First-principles data

At the PET-OMat-S (machine-learned potential) level, intermetallic Cr13Sn3 (Pm-3m, No. 221) shows an incompressibility of 110 GPa. According to PET-OMAD-S (machine-learned potential), ordered GaP0.2As0.8 (R-3m, No. 166) has an incompressibility of 79 GPa. According to PET-MAD-S 1.6 (machine-learned potential), Zn4Hg2SSe5 (Cm, No. 8) has an incompressibility of 57 GPa. At the rev-vdW-DF2 level, ReSTe (P63mc) shows an incompressibility of 50 GPa.